[r²SCAN] trigonal PtFe8Ti3 in #156, neutral antisite Ti on the Fe sublattice (Ti_Fe) (site 3 of 4), 36-atom cell (remark: doubtful): density of states within about 0.4 eV of the Fermi energy = 0.773 states/eV per atom, spin polarisation near the Fermi level = -28.92 %, total spin magnetic moment of the cell = 44.72 μB, maximum atom-resolved spin moment = 2.648 μB
[HSE06] YIn3Te4 in R-3m, neutral In vacancy (site 1 of 2), 32-atom cell, from the pure elements (remark: doubtful: it includes the strain energy of another functional's geometry): defect formation energy = 0.84 eV
[MACE-MPA-0 (machine-learned potential)] (101) tetragonal Al4AuPd surface in #123, 13.7 Å film: surface energy = 0.94 J m-2
[PBEsol] monoclinic strontium dialuminate in #15, Hg incorporated on the Al sublattice (Hg_Al) (site 1 of 2), 1 in 16: calculated largest eigenvalue gap in the neighborhood of the Fermi level = 3.186 eV, calculated energy of the lowest unoccupied state relative to the highest occupied state = 0.289 eV; vs observed: SrAl4O7 (C2/c): optical gap = 5.11 eV (powder, doped with 15% Dy3+, combustion synthesis, UV absorption)
[HSE06] MgSc2TaN4 in P2/m, Mo substituting for Ta, 1 in 4: substitution energy E_sub = 2.19 eV
[r²SCAN] (11-20) rhombohedral Zn4S3Te surface in #160, 7.8 Å film: surface energy = 0.34 J m-2
[optB86b-vdW] rhombohedral FeYGe2 in #166, neutral antisite Ge on the Fe sublattice (Ge_Fe), 32-atom cell (remark: not the ground state): density of states within about 0.4 eV of the Fermi energy = 0.741 states/eV per atom, spin polarisation near the Fermi level = -26.22 %, total spin magnetic moment of the cell = 6.224 μB, maximum atom-resolved spin moment = 1.486 μB
[PET-OMat-S (machine-learned potential)] orthorhombic SnPd2: formation energy from the elements = -0.54 eV/atom
[TM] (001) monoclinic AgPt4 surface in #12, 12.0 Å film (remark: doubtful: it includes the strain energy of another functional's geometry): surface energy = 2.56 J m-2
[PBEsol] tetragonal Sn3RuSr in #107: lowest zone-centre optic mode frequency (negative when imaginary) = 62.04 cm^-1
[PBEsol] tetragonal Y4CS3 in #139, Cl incorporated on the S sublattice (Cl_S) (site 1 of 2), 1 in 12: substitution energy E_sub = 1.10 eV
[HSE06] (10-10) hexagonal Pt5Co surface in #189, 8.2 Å film: calculated bandgap energy = 0.00 eV